Relaxed structures from a DFT study of Ta substituting for Cu at the Σ5 (210)[001] symmetric tilt grain boundary in fcc Cu; one Ta atom per 0.14 nm² of boundary, pulled along its normal at 0 K with the lateral lattice held, 30-site bicrystal 3.6 Å across at its narrowest with boundaries 12 Å apart

They can include metastable forms, forms that only their symmetry keeps from distorting, and reference structures, such as a clean host or a free molecule. Many lattices were held, and may come from another functional. Learned potentials proposed many of the starting structures, and made any amorphous part.

A periodic cell (28 Cu and 2 Ta atoms), relaxed in r2SCAN with the lattice held, which leaves a compressive stress of 5.5 GPa along z:
30
Lattice="3.5828 0 0 -1.7914 4.0057 0 0 0 24.735" pbc="T T T"
Ta 0.89 0.017 0.007
Cu 0.893 2.443 1.183
Cu 2.683 0.868 1.852
Cu -0.898 3.29 2.662
Cu 0.893 1.655 3.479
Cu 2.685 0.036 4.238
Cu -0.897 2.429 5.022
Cu 0.894 0.804 5.795
Cu 0.894 3.197 6.586
Cu 2.685 1.572 7.359
Cu -0.897 3.965 8.144
Cu 0.896 2.348 8.903
Cu 2.686 0.713 9.719
Cu -0.895 3.136 10.53
Cu 0.896 1.562 11.199
Ta 0.899 3.991 12.375
Cu 0.896 1.565 13.551
Cu -0.895 3.14 14.22
Cu 2.686 0.718 15.03
Cu 0.896 2.353 15.847
Cu -0.896 3.971 16.606
Cu 2.686 1.578 17.39
Cu 0.894 3.203 18.164
Cu 0.895 0.81 18.954
Cu -0.897 2.435 19.727
Cu 2.686 0.041 20.512
Cu 0.893 1.659 21.271
Cu -0.897 3.293 22.087
Cu 2.683 0.87 22.898
Cu 0.893 2.445 23.566

A periodic cell (28 Cu and 2 Ta atoms), relaxed in r2SCAN with the lattice held, which leaves a tensile stress of 1.5 GPa along z:
30
Lattice="3.5828 0 0 -1.7914 4.0057 0 0 0 25.4771" pbc="T T T"
Ta -0.901 3.926 0.007
Cu 0.893 2.342 1.205
Cu 2.683 0.767 1.913
Cu -0.898 3.206 2.734
Cu 0.893 1.595 3.575
Cu 0.894 3.998 4.367
Cu -0.897 2.405 5.171
Cu 0.894 0.801 5.966
Cu 0.894 3.207 6.787
Cu 2.685 1.603 7.582
Cu 0.894 0.009 8.385
Cu 0.895 2.41 9.178
Cu 2.685 0.797 10.018
Cu -0.896 3.235 10.839
Cu 0.894 1.658 11.548
Ta 2.688 0.072 12.745
Cu 0.894 1.656 13.943
Cu -0.896 3.231 14.652
Cu 2.685 0.793 15.473
Cu 0.894 2.405 16.313
Cu 0.893 0.003 17.105
Cu 2.684 1.596 17.909
Cu 0.893 3.2 18.704
Cu 0.893 0.793 19.525
Cu -0.898 2.397 20.321
Cu 0.893 3.991 21.124
Cu 0.892 1.589 21.916
Cu -0.898 3.201 22.757
Cu 2.683 0.764 23.577
Cu 0.893 2.34 24.287

A periodic cell (28 Cu and 2 Ta atoms), relaxed in r2SCAN with the lattice held, which leaves a tensile stress of 7.4 GPa along z:
30
Lattice="3.5828 0 0 -1.7914 4.0057 0 0 0 26.2191" pbc="T T T"
Ta -0.899 3.894 0.006
Cu 0.894 2.303 1.225
Cu 2.684 0.723 1.972
Cu -0.897 3.167 2.807
Cu 0.894 1.569 3.67
Cu 0.895 3.978 4.494
Cu -0.896 2.392 5.318
Cu 0.895 0.799 6.137
Cu 0.894 3.214 6.985
Cu 2.685 1.621 7.803
Cu 0.894 0.035 8.627
Cu 0.895 2.444 9.451
Cu 2.686 0.845 10.314
Cu -0.895 3.29 11.149
Cu 0.895 1.71 11.896
Ta 2.688 0.119 13.115
Cu 0.895 1.71 14.335
Cu -0.895 3.29 15.081
Cu 2.686 0.846 15.917
Cu 0.895 2.445 16.779
Cu 0.894 0.035 17.604
Cu 2.685 1.621 18.427
Cu 0.894 3.214 19.246
Cu 0.895 0.799 20.093
Cu -0.896 2.393 20.912
Cu 0.895 3.978 21.736
Cu 0.894 1.568 22.56
Cu -0.897 3.167 23.422
Cu 2.684 0.722 24.259
Cu 0.894 2.303 25.005

A periodic cell (28 Cu and 2 Ta atoms), relaxed in r2SCAN with the lattice held, which leaves a tensile stress of 12.2 GPa along z:
30
Lattice="3.5828 0 0 -1.7914 4.0057 0 0 0 26.9612" pbc="T T T"
Ta -0.895 3.877 0.004
Cu 0.897 2.282 1.245
Cu 2.687 0.698 2.025
Cu -0.894 3.146 2.88
Cu 0.898 1.556 3.764
Cu 0.898 3.971 4.617
Cu -0.892 2.389 5.463
Cu 0.898 0.802 6.306
Cu 0.898 3.222 7.179
Cu 2.689 1.635 8.022
Cu 0.898 0.052 8.867
Cu 0.898 2.466 9.722
Cu 2.689 0.876 10.605
Cu -0.892 3.322 11.462
Cu 0.898 1.738 12.243
Ta 2.69 0.141 13.485
Cu 0.897 1.737 14.727
Cu -0.893 3.321 15.508
Cu 2.688 0.872 16.364
Cu 0.897 2.462 17.248
Cu 0.896 0.048 18.103
Cu 2.687 1.629 18.948
Cu 0.896 3.215 19.792
Cu 0.897 0.795 20.663
Cu -0.894 2.381 21.507
Cu 0.897 3.964 22.352
Cu 0.897 1.55 23.205
Cu -0.895 3.141 24.09
Cu 2.686 0.693 24.945
Cu 0.897 2.28 25.725

A periodic cell (28 Cu and 2 Ta atoms), relaxed in r2SCAN with the lattice held, which leaves a tensile stress of 15.9 GPa along z:
30
Lattice="3.5828 0 0 -1.7914 4.0057 0 0 0 27.7032" pbc="T T T"
Ta -0.896 3.875 0.001
Cu 0.895 2.275 1.263
Cu 2.686 0.685 2.07
Cu -0.895 3.133 2.953
Cu 0.898 1.548 3.859
Cu 0.898 3.964 4.742
Cu -0.892 2.382 5.611
Cu 0.9 0.8 6.482
Cu 0.9 3.222 7.374
Cu 2.691 1.639 8.245
Cu 0.901 0.057 9.113
Cu 0.902 2.472 9.996
Cu 2.694 0.885 10.901
Cu -0.887 3.333 11.784
Cu 0.904 1.741 12.592
Ta 2.694 0.139 13.853
Cu 0.903 1.738 15.114
Cu -0.887 3.329 15.922
Cu 2.693 0.88 16.805
Cu 0.901 2.465 17.71
Cu 0.9 0.049 18.593
Cu 2.691 1.631 19.461
Cu 0.9 3.214 20.332
Cu 0.899 0.792 21.224
Cu -0.893 2.374 22.095
Cu 0.898 3.957 22.964
Cu 0.897 1.541 23.847
Cu -0.896 3.127 24.753
Cu 2.684 0.681 25.635
Cu 0.895 2.273 26.443

A periodic cell (28 Cu and 2 Ta atoms), relaxed in r2SCAN with the lattice held, which leaves a tensile stress of 18.8 GPa along z:
30
Lattice="3.5828 0 0 -1.7914 4.0057 0 0 0 28.4453" pbc="T T T"
Cu 0.895 2.297 1.275
Cu 2.687 0.7 2.104
Cu -0.894 3.145 3.021
Cu 0.9 1.556 3.948
Cu 0.9 3.968 4.86
Cu -0.891 2.382 5.752
Cu 0.901 0.797 6.653
Cu 0.901 3.216 7.565
Cu 2.692 1.631 8.466
Cu 0.901 0.045 9.358
Cu 0.901 2.457 10.268
Cu 2.693 0.868 11.195
Cu -0.888 3.312 12.111
Cu 0.903 1.713 12.941
Ta 2.691 0.107 14.22
Cu 0.9 1.712 15.499
Cu -0.891 3.31 16.329
Cu 2.689 0.865 17.244
Cu 0.896 2.453 18.171
Cu 0.897 0.04 19.083
Cu 2.687 1.627 19.975
Cu 0.896 3.211 20.875
Cu 0.896 0.793 21.787
Cu -0.895 2.377 22.687
Cu 0.896 3.964 23.58
Cu 0.896 1.552 24.489
Cu -0.897 3.142 25.417
Cu 2.684 0.698 26.332
Cu 0.893 2.296 27.161
Ta -0.895 3.902 28.441

A periodic cell (28 Cu and 2 Ta atoms), relaxed in r2SCAN with the lattice held, which leaves a tensile stress of 20.7 GPa along z:
30
Lattice="3.5828 0 0 -1.7914 4.0057 0 0 0 29.1874" pbc="T T T"
Ta -0.894 3.933 -0.001
Cu 0.895 2.325 1.293
Cu 2.686 0.72 2.139
Cu -0.894 3.159 3.091
Cu 0.898 1.564 4.043
Cu 0.898 3.973 4.98
Cu -0.893 2.381 5.898
Cu 0.897 0.794 6.831
Cu 0.898 3.208 7.757
Cu 2.69 1.62 8.691
Cu 0.899 0.029 9.609
Cu 0.899 2.438 10.547
Cu 2.69 0.843 11.498
Cu -0.89 3.283 12.449
Cu 0.901 1.677 13.296
Ta 2.69 0.069 14.592
Cu 0.901 1.677 15.887
Cu -0.89 3.283 16.733
Cu 2.69 0.844 17.685
Cu 0.898 2.438 18.638
Cu 0.898 0.03 19.574
Cu 2.69 1.621 20.492
Cu 0.899 3.208 21.425
Cu 0.898 0.795 22.354
Cu -0.892 2.382 23.286
Cu 0.898 3.973 24.202
Cu 0.898 1.565 25.14
Cu -0.894 3.16 26.095
Cu 2.687 0.721 27.046
Cu 0.895 2.326 27.892

A periodic cell (28 Cu and 2 Ta atoms), relaxed in r2SCAN with the lattice held, which leaves a tensile stress of 21.7 GPa along z:
30
Lattice="3.5828 0 0 -1.7914 4.0057 0 0 0 29.9294" pbc="T T T"
Cu 0.897 2.394 1.304
Cu 2.689 0.779 2.164
Cu -0.891 3.207 3.153
Cu 0.901 1.599 4.14
Cu 0.901 3.997 5.104
Cu -0.89 2.396 6.045
Cu 0.9 0.799 7.01
Cu 0.902 3.203 7.95
Cu 2.692 1.605 8.916
Cu 0.9 0.004 9.858
Cu 0.9 2.403 10.822
Cu 2.69 0.796 11.807
Cu -0.891 3.224 12.796
Cu 0.901 1.61 13.654
Ta 2.691 0.001 14.963
Cu 0.9 1.61 16.271
Cu -0.892 3.224 17.13
Cu 2.688 0.797 18.118
Cu 0.897 2.404 19.106
Cu 0.897 0.005 20.069
Cu 2.688 1.606 21.009
Cu 0.898 3.204 21.975
Cu 0.897 0.799 22.915
Cu -0.894 2.397 23.88
Cu 0.898 3.998 24.822
Cu 0.898 1.6 25.786
Cu -0.893 3.207 26.771
Cu 2.688 0.779 27.759
Cu 0.896 2.393 28.618
Ta -0.894 4.002 29.926

A periodic cell (28 Cu and 2 Ta atoms), relaxed in r2SCAN with the lattice held, which leaves a tensile stress of 22.2 GPa along z:
30
Lattice="3.5828 0 0 -1.7914 4.0057 0 0 0 30.6715" pbc="T T T"
Ta 0.898 0.051 0.002
Cu 0.898 2.45 1.319
Cu 2.69 0.827 2.187
Cu -0.891 3.246 3.209
Cu 0.901 1.63 4.233
Cu 2.691 0.014 5.224
Cu -0.891 2.41 6.188
Cu 0.899 0.804 7.192
Cu 0.903 3.201 8.148
Cu 2.693 1.595 9.151
Cu -0.89 3.991 10.115
Cu 0.901 2.374 11.107
Cu 2.693 0.758 12.131
Cu -0.887 3.177 13.154
Cu 0.905 1.553 14.022
Ta 0.905 3.95 15.339
Cu 0.905 1.552 16.656
Cu -0.887 3.175 17.523
Cu 2.693 0.756 18.545
Cu 0.902 2.372 19.57
Cu -0.889 3.989 20.56
Cu 2.694 1.593 21.526
Cu 0.903 3.198 22.528
Cu 0.9 0.801 23.483
Cu -0.89 2.407 24.484
Cu 2.692 0.011 25.448
Cu 0.902 1.628 26.442
Cu -0.89 3.244 27.468
Cu 2.69 0.825 28.489
Cu 0.898 2.448 29.356

A periodic cell (28 Cu and 2 Ta atoms), relaxed in r2SCAN with the lattice held, which leaves a tensile stress of 22.6 GPa along z:
30
Lattice="3.5828 0 0 -1.7914 4.0057 0 0 0 31.4135" pbc="T T T"
Ta 0.906 0.115 0.026
Cu 0.908 2.511 1.345
Cu 2.7 0.881 2.215
Cu -0.883 3.29 3.268
Cu 0.905 1.66 4.346
Cu 2.695 0.031 5.366
Cu -0.889 2.417 6.351
Cu 0.9 0.801 7.379
Cu 0.904 3.192 8.347
Cu 2.693 1.577 9.375
Cu -0.889 3.963 10.355
Cu 0.901 2.335 11.378
Cu 2.694 0.708 12.444
Cu -0.887 3.118 13.498
Cu 0.907 1.488 14.365
Ta 0.908 3.885 15.687
Cu 0.907 1.488 17.007
Cu -0.886 3.119 17.878
Cu 2.697 0.71 18.942
Cu 0.907 2.338 20.03
Cu -0.884 3.968 21.055
Cu 2.701 1.582 22.041
Cu 0.913 3.198 23.076
Cu 0.909 0.809 24.055
Cu -0.884 2.426 25.095
Cu 2.7 0.041 26.086
Cu 0.909 1.669 27.111
Cu -0.882 3.295 28.189
Cu 2.699 0.883 29.247
Cu 0.907 2.514 30.118

A periodic cell (28 Cu and 2 Ta atoms), relaxed in r2SCAN with the lattice held, which leaves a tensile stress of 22.6 GPa along z:
30
Lattice="3.5828 0 0 -1.7914 4.0057 0 0 0 31.7845" pbc="T T T"
Ta 0.913 0.137 0.019
Cu 0.914 2.535 1.337
Cu 2.706 0.903 2.2
Cu -0.878 3.311 3.264
Cu 0.909 1.676 4.398
Cu 2.697 0.041 5.446
Cu -0.888 2.422 6.438
Cu 0.902 0.803 7.471
Cu 0.906 3.194 8.452
Cu 2.695 1.576 9.49
Cu -0.89 3.96 10.48
Cu 0.9 2.327 11.506
Cu 2.69 0.694 12.598
Cu -0.89 3.1 13.671
Cu 0.903 1.466 14.537
Ta 0.905 3.861 15.86
Cu 0.904 1.462 17.18
Cu -0.888 3.097 18.045
Cu 2.694 0.69 19.139
Cu 0.909 2.326 20.29
Cu -0.875 3.962 21.337
Cu 2.711 1.581 22.332
Cu 0.921 3.199 23.372
Cu 0.917 0.809 24.359
Cu -0.874 2.426 25.402
Cu 2.712 0.043 26.393
Cu 0.919 1.677 27.43
Cu -0.874 3.309 28.54
Cu 2.708 0.901 29.616
Cu 0.915 2.534 30.481

A periodic cell (28 Cu and 2 Ta atoms), relaxed in PBEsol with the lattice held, which leaves a compressive stress of 5.5 GPa along z:
30
Lattice="3.5692 0 0 -1.7846 3.9905 0 0 0 24.6412" pbc="T T T"
Ta 0.886 0.003 -0.002
Cu 0.888 2.423 1.167
Cu 2.672 0.854 1.828
Cu -0.896 3.27 2.638
Cu 0.888 1.642 3.454
Cu 2.674 0.033 4.209
Cu -0.895 2.418 4.993
Cu 0.889 0.8 5.765
Cu 0.889 3.186 6.552
Cu 2.674 1.568 7.323
Cu -0.895 3.954 8.107
Cu 0.89 2.344 8.862
Cu 2.674 0.717 9.678
Cu -0.894 3.132 10.488
Cu 0.89 1.563 11.149
Ta 0.893 3.983 12.318
Cu 0.89 1.564 13.488
Cu -0.894 3.132 14.149
Cu 2.674 0.717 14.959
Cu 0.89 2.344 15.775
Cu -0.895 3.954 16.53
Cu 2.674 1.568 17.314
Cu 0.889 3.186 18.085
Cu 0.889 0.801 18.872
Cu -0.895 2.419 19.644
Cu 2.674 0.033 20.428
Cu 0.888 1.642 21.183
Cu -0.896 3.27 21.998
Cu 2.672 0.854 22.809
Cu 0.888 2.423 23.47

A periodic cell (28 Cu and 2 Ta atoms), relaxed in PBEsol with the lattice held, which leaves a tensile stress of 1.7 GPa along z:
30
Lattice="3.5692 0 0 -1.7846 3.9905 0 0 0 25.3805" pbc="T T T"
Ta -0.907 3.918 -0.002
Cu 0.88 2.341 1.19
Cu 2.663 0.77 1.891
Cu -0.904 3.198 2.712
Cu 0.88 1.591 3.551
Cu 0.881 3.984 4.339
Cu -0.903 2.395 5.142
Cu 0.881 0.796 5.935
Cu 0.881 3.193 6.752
Cu 2.665 1.594 7.545
Cu 0.881 0.005 8.348
Cu 0.882 2.397 9.137
Cu 2.666 0.79 9.976
Cu -0.901 3.219 10.796
Cu 0.882 1.648 11.497
Ta 2.669 0.071 12.689
Cu 0.882 1.649 13.88
Cu -0.901 3.219 14.581
Cu 2.666 0.791 15.402
Cu 0.883 2.398 16.241
Cu 0.881 0.005 17.029
Cu 2.666 1.594 17.832
Cu 0.881 3.194 18.625
Cu 0.881 0.796 19.442
Cu -0.903 2.396 20.236
Cu 0.881 3.984 21.039
Cu 0.88 1.592 21.826
Cu -0.904 3.199 22.666
Cu 2.664 0.77 23.486
Cu 0.88 2.341 24.188

A periodic cell (28 Cu and 2 Ta atoms), relaxed in PBEsol with the lattice held, which leaves a tensile stress of 7.8 GPa along z:
30
Lattice="3.5692 0 0 -1.7846 3.9905 0 0 0 26.1197" pbc="T T T"
Ta -0.906 3.879 0
Cu 0.88 2.295 1.214
Cu 2.663 0.72 1.953
Cu -0.904 3.155 2.788
Cu 0.88 1.561 3.649
Cu 0.881 3.96 4.468
Cu -0.903 2.38 5.291
Cu 0.881 0.791 6.108
Cu 0.881 3.196 6.953
Cu 2.665 1.607 7.769
Cu 0.881 0.027 8.592
Cu 0.882 2.426 9.411
Cu 2.666 0.833 10.273
Cu -0.902 3.268 11.108
Cu 0.881 1.694 11.847
Ta 2.667 0.109 13.06
Cu 0.882 1.693 14.274
Cu -0.902 3.268 15.013
Cu 2.666 0.832 15.848
Cu 0.881 2.426 16.709
Cu 0.881 0.026 17.528
Cu 2.665 1.607 18.352
Cu 0.88 3.196 19.168
Cu 0.881 0.791 20.013
Cu -0.904 2.38 20.829
Cu 0.881 3.96 21.652
Cu 0.88 1.561 22.471
Cu -0.904 3.155 23.333
Cu 2.663 0.721 24.168
Cu 0.88 2.295 24.906

A periodic cell (28 Cu and 2 Ta atoms), relaxed in PBEsol with the lattice held, which leaves a tensile stress of 12.6 GPa along z:
30
Lattice="3.5692 0 0 -1.7846 3.9905 0 0 0 26.8589" pbc="T T T"
Cu 0.877 2.271 1.229
Cu 2.661 0.691 2.002
Cu -0.907 3.128 2.856
Cu 0.878 1.542 3.74
Cu 0.879 3.946 4.587
Cu -0.905 2.368 5.434
Cu 0.879 0.786 6.274
Cu 0.879 3.195 7.143
Cu 2.663 1.613 7.985
Cu 0.879 0.035 8.828
Cu 0.88 2.439 9.679
Cu 2.664 0.852 10.56
Cu -0.902 3.29 11.417
Cu 0.881 1.709 12.189
Ta 2.665 0.12 13.424
Cu 0.88 1.71 14.659
Cu -0.903 3.291 15.432
Cu 2.664 0.854 16.287
Cu 0.879 2.44 17.17
Cu 0.879 0.037 18.019
Cu 2.662 1.614 18.864
Cu 0.879 3.196 19.705
Cu 0.878 0.786 20.574
Cu -0.905 2.368 21.414
Cu 0.878 3.946 22.259
Cu 0.877 1.542 23.109
Cu -0.907 3.128 23.991
Cu 2.66 0.691 24.846
Cu 0.877 2.271 25.619
Ta -0.908 3.861 26.854

A periodic cell (28 Cu and 2 Ta atoms), relaxed in PBEsol with the lattice held, which leaves a tensile stress of 16.5 GPa along z:
30
Lattice="3.5692 0 0 -1.7846 3.9905 0 0 0 27.5982" pbc="T T T"
Cu 0.879 2.275 1.244
Cu 2.663 0.689 2.045
Cu -0.904 3.125 2.926
Cu 0.881 1.543 3.83
Cu 0.882 3.947 4.708
Cu -0.902 2.368 5.576
Cu 0.881 0.789 6.445
Cu 0.882 3.199 7.334
Cu 2.666 1.62 8.203
Cu 0.882 0.041 9.071
Cu 0.882 2.445 9.948
Cu 2.667 0.862 10.853
Cu -0.9 3.298 11.734
Cu 0.884 1.711 12.535
Ta 2.667 0.116 13.789
Cu 0.884 1.71 15.043
Cu -0.9 3.296 15.844
Cu 2.668 0.86 16.725
Cu 0.882 2.443 17.629
Cu 0.882 0.039 18.508
Cu 2.666 1.617 19.376
Cu 0.882 3.197 20.243
Cu 0.883 0.786 21.134
Cu -0.901 2.366 22.002
Cu 0.883 3.944 22.869
Cu 0.882 1.54 23.748
Cu -0.903 3.123 24.652
Cu 2.664 0.687 25.532
Cu 0.88 2.274 26.333
Ta -0.904 3.869 27.588

A periodic cell (28 Cu and 2 Ta atoms), relaxed in PBEsol with the lattice held, which leaves a tensile stress of 19.3 GPa along z:
30
Lattice="3.5692 0 0 -1.7846 3.9905 0 0 0 28.3374" pbc="T T T"
Cu 0.88 2.292 1.257
Cu 2.664 0.697 2.079
Cu -0.902 3.13 2.993
Cu 0.884 1.544 3.918
Cu 0.883 3.946 4.824
Cu -0.9 2.362 5.717
Cu 0.884 0.782 6.613
Cu 0.884 3.189 7.524
Cu 2.668 1.609 8.421
Cu 0.885 0.026 9.312
Cu 0.885 2.427 10.219
Cu 2.67 0.842 11.146
Cu -0.898 3.276 12.058
Cu 0.887 1.683 12.88
Ta 2.669 0.085 14.153
Cu 0.886 1.686 15.426
Cu -0.899 3.279 16.249
Cu 2.668 0.847 17.161
Cu 0.883 2.432 18.089
Cu 0.883 0.031 18.994
Cu 2.666 1.613 19.885
Cu 0.882 3.194 20.784
Cu 0.882 0.787 21.692
Cu -0.902 2.367 22.589
Cu 0.883 3.949 23.482
Cu 0.882 1.548 24.388
Cu -0.903 3.133 25.314
Cu 2.664 0.701 26.227
Cu 0.88 2.294 27.049
Ta -0.903 3.892 28.321

A periodic cell (28 Cu and 2 Ta atoms), relaxed in PBEsol with the lattice held, which leaves a tensile stress of 21.3 GPa along z:
30
Lattice="3.5692 0 0 -1.7846 3.9905 0 0 0 29.0767" pbc="T T T"
Cu 0.877 2.33 1.273
Cu 2.662 0.73 2.113
Cu -0.905 3.156 3.06
Cu 0.882 1.565 4.011
Cu 0.881 3.96 4.943
Cu -0.904 2.372 5.861
Cu 0.879 0.787 6.79
Cu 0.88 3.187 7.716
Cu 2.665 1.601 8.646
Cu 0.881 0.012 9.563
Cu 0.88 2.408 10.496
Cu 2.666 0.816 11.448
Cu -0.901 3.243 12.394
Cu 0.883 1.642 13.235
Ta 2.666 0.038 14.522
Cu 0.883 1.639 15.811
Cu -0.902 3.241 16.651
Cu 2.666 0.813 17.598
Cu 0.881 2.404 18.548
Cu 0.881 0.009 19.481
Cu 2.665 1.598 20.398
Cu 0.881 3.184 21.327
Cu 0.88 0.783 22.254
Cu -0.903 2.369 23.183
Cu 0.881 3.958 24.1
Cu 0.881 1.563 25.035
Cu -0.905 3.155 25.986
Cu 2.662 0.728 26.932
Cu 0.878 2.33 27.773
Ta -0.905 3.932 29.061

A periodic cell (28 Cu and 2 Ta atoms), relaxed in PBEsol with the lattice held, which leaves a tensile stress of 22.3 GPa along z:
30
Lattice="3.5692 0 0 -1.7846 3.9905 0 0 0 29.8159" pbc="T T T"
Cu 0.875 2.385 1.284
Cu 2.661 0.776 2.137
Cu -0.907 3.193 3.117
Cu 0.878 1.591 4.103
Cu 0.877 3.978 5.06
Cu -0.909 2.38 6.002
Cu 0.875 0.787 6.966
Cu 0.877 3.178 7.906
Cu 2.661 1.584 8.871
Cu -0.909 3.977 9.813
Cu 0.875 2.374 10.772
Cu 2.662 0.772 11.755
Cu -0.905 3.189 12.736
Cu 0.879 1.579 13.59
Ta 0.879 3.967 14.891
Cu 0.879 1.581 16.191
Cu -0.905 3.19 17.047
Cu 2.661 0.774 18.026
Cu 0.876 2.375 19.011
Cu -0.909 3.98 19.97
Cu 2.663 1.586 20.911
Cu 0.878 3.181 21.876
Cu 0.875 0.788 22.818
Cu -0.908 2.384 23.782
Cu 0.877 3.98 24.724
Cu 0.878 1.592 25.682
Cu -0.907 3.194 26.664
Cu 2.662 0.776 27.645
Cu 0.876 2.384 28.499
Ta -0.906 3.989 29.8

A periodic cell (28 Cu and 2 Ta atoms), relaxed in PBEsol with the lattice held, which leaves a tensile stress of 22.9 GPa along z:
30
Lattice="3.5692 0 0 -1.7846 3.9905 0 0 0 30.5551" pbc="T T T"
Cu 0.873 2.442 1.293
Cu 2.658 0.824 2.158
Cu -0.91 3.233 3.172
Cu 0.875 1.621 4.191
Cu 2.659 0.009 5.179
Cu -0.909 2.393 6.146
Cu 0.874 0.79 7.144
Cu 0.877 3.175 8.102
Cu 2.661 1.572 9.098
Cu -0.909 3.956 10.065
Cu 0.875 2.344 11.053
Cu 2.659 0.732 12.075
Cu -0.909 3.141 13.089
Cu 0.877 1.522 13.952
Ta 0.876 3.91 15.262
Cu 0.877 1.523 16.573
Cu -0.91 3.141 17.438
Cu 2.658 0.733 18.454
Cu 0.873 2.344 19.475
Cu -0.911 3.957 20.461
Cu 2.659 1.571 21.425
Cu 0.875 3.173 22.421
Cu 0.873 0.787 23.377
Cu -0.912 2.392 24.375
Cu 2.658 0.008 25.344
Cu 0.876 1.62 26.331
Cu -0.91 3.232 27.351
Cu 2.658 0.824 28.363
Cu 0.872 2.441 29.229
Ta 0.873 0.054 30.539

A periodic cell (28 Cu and 2 Ta atoms), relaxed in PBEsol with the lattice held, which leaves a tensile stress of 23.4 GPa along z:
30
Lattice="3.5692 0 0 -1.7846 3.9905 0 0 0 31.2944" pbc="T T T"
Cu 0.876 2.503 1.295
Cu 2.662 0.877 2.166
Cu -0.906 3.276 3.218
Cu 0.877 1.654 4.285
Cu 2.66 0.03 5.304
Cu -0.91 2.405 6.294
Cu 0.874 0.792 7.321
Cu 0.876 3.17 8.299
Cu 2.661 1.559 9.324
Cu -0.91 3.934 10.312
Cu 0.873 2.312 11.327
Cu 2.658 0.691 12.388
Cu -0.911 3.091 13.44
Cu 0.874 1.465 14.31
Ta 0.875 3.852 15.625
Cu 0.874 1.464 16.941
Cu -0.911 3.091 17.813
Cu 2.658 0.691 18.861
Cu 0.874 2.312 19.927
Cu -0.908 3.934 20.941
Cu 2.661 1.558 21.927
Cu 0.876 3.172 22.954
Cu 0.874 0.794 23.941
Cu -0.91 2.409 24.977
Cu 2.659 0.036 25.969
Cu 0.877 1.658 26.983
Cu -0.905 3.278 28.04
Cu 2.662 0.878 29.085
Cu 0.876 2.503 29.958
Ta 0.877 0.117 31.275

A periodic cell (28 Cu and 2 Ta atoms), relaxed in PBEsol with the lattice held, which leaves a tensile stress of 23.6 GPa along z:
30
Lattice="3.5692 0 0 -1.7846 3.9905 0 0 0 32.0336" pbc="T T T"
Cu 0.878 2.555 1.291
Cu 2.664 0.924 2.163
Cu -0.905 3.315 3.233
Cu 0.88 1.68 4.38
Cu 2.663 0.043 5.452
Cu -0.908 2.407 6.465
Cu 0.876 0.786 7.511
Cu 0.88 3.161 8.506
Cu 2.665 1.541 9.548
Cu -0.906 3.907 10.556
Cu 0.876 2.274 11.62
Cu 2.659 0.642 12.743
Cu -0.91 3.036 13.805
Cu 0.876 1.406 14.678
Ta 0.877 3.792 15.994
Cu 0.876 1.406 17.309
Cu -0.911 3.038 18.182
Cu 2.658 0.645 19.251
Cu 0.874 2.276 20.379
Cu -0.91 3.91 21.438
Cu 2.661 1.544 22.448
Cu 0.876 3.166 23.496
Cu 0.872 0.792 24.493
Cu -0.911 2.411 25.537
Cu 2.66 0.047 26.548
Cu 0.877 1.684 27.62
Cu -0.905 3.317 28.756
Cu 2.663 0.924 29.823
Cu 0.878 2.555 30.693
Ta 0.878 0.169 32.01

A periodic cell (28 Cu and 2 Ta atoms), relaxed in RPBE with the lattice held, which leaves a compressive stress of 3.2 GPa along z:
30
Lattice="3.6801 0 0 -1.84 4.1144 0 0 0 25.4065" pbc="T T T"
Ta -0.926 4.106 0.003
Cu 0.916 2.491 1.198
Cu 2.755 0.869 1.86
Cu -0.923 3.367 2.708
Cu 0.916 1.684 3.556
Cu 2.757 0.026 4.339
Cu -0.923 2.489 5.147
Cu 0.917 0.823 5.946
Cu 0.917 3.284 6.763
Cu 2.757 1.619 7.562
Cu -0.923 4.081 8.37
Cu 0.918 2.423 9.153
Cu 2.757 0.74 10.001
Cu -0.922 3.236 10.849
Cu 0.918 1.614 11.511
Ta 0.92 4.113 12.706
Cu 0.918 1.614 13.902
Cu -0.922 3.236 14.564
Cu 2.757 0.739 15.412
Cu 0.918 2.422 16.26
Cu -0.923 4.08 17.043
Cu 2.757 1.618 17.85
Cu 0.917 3.283 18.65
Cu 0.917 0.823 19.466
Cu -0.923 2.488 20.265
Cu 2.757 0.026 21.073
Cu 0.916 1.684 21.856
Cu -0.923 3.367 22.704
Cu 2.755 0.87 23.552
Cu 0.916 2.491 24.214

A periodic cell (28 Cu and 2 Ta atoms), relaxed in RPBE with the lattice held, which leaves a tensile stress of 2.2 GPa along z:
30
Lattice="3.6801 0 0 -1.84 4.1144 0 0 0 26.1687" pbc="T T T"
Ta -0.928 4.027 0.003
Cu 0.915 2.404 1.217
Cu 2.753 0.781 1.919
Cu -0.925 3.293 2.779
Cu 0.915 1.631 3.653
Cu 0.916 4.098 4.47
Cu -0.924 2.462 5.298
Cu 0.916 0.815 6.12
Cu 0.916 3.288 6.968
Cu 2.755 1.641 7.791
Cu 0.916 0.005 8.618
Cu 0.917 2.472 9.436
Cu 2.756 0.81 10.31
Cu -0.921 3.322 11.17
Cu 0.917 1.699 11.871
Ta 2.76 0.076 13.086
Cu 0.918 1.699 14.302
Cu -0.921 3.322 15.003
Cu 2.757 0.81 15.864
Cu 0.917 2.472 16.737
Cu 0.917 0.004 17.555
Cu 2.756 1.641 18.382
Cu 0.916 3.288 19.204
Cu 0.916 0.815 20.052
Cu -0.923 2.463 20.875
Cu 0.916 4.099 21.702
Cu 0.915 1.631 22.519
Cu -0.925 3.293 23.394
Cu 2.753 0.781 24.254
Cu 0.915 2.405 24.956

A periodic cell (28 Cu and 2 Ta atoms), relaxed in RPBE with the lattice held, which leaves a tensile stress of 6.7 GPa along z:
30
Lattice="3.6801 0 0 -1.84 4.1144 0 0 0 26.9309" pbc="T T T"
Ta -0.925 3.983 -0.002
Cu 0.916 2.353 1.232
Cu 2.755 0.727 1.97
Cu -0.924 3.245 2.847
Cu 0.917 1.597 3.746
Cu 0.917 4.072 4.597
Cu -0.922 2.443 5.445
Cu 0.918 0.807 6.292
Cu 0.918 3.286 7.168
Cu 2.757 1.65 8.016
Cu 0.918 0.021 8.864
Cu 0.919 2.495 9.715
Cu 2.759 0.847 10.614
Cu -0.919 3.366 11.491
Cu 0.919 1.739 12.228
Ta 2.76 0.11 13.463
Cu 0.92 1.739 14.697
Cu -0.919 3.366 15.435
Cu 2.76 0.847 16.312
Cu 0.92 2.495 17.21
Cu 0.919 0.02 18.062
Cu 2.758 1.649 18.91
Cu 0.919 3.286 19.757
Cu 0.919 0.806 20.634
Cu -0.921 2.442 21.481
Cu 0.918 4.071 22.329
Cu 0.917 1.597 23.18
Cu -0.922 3.246 24.08
Cu 2.756 0.727 24.956
Cu 0.917 2.353 25.694
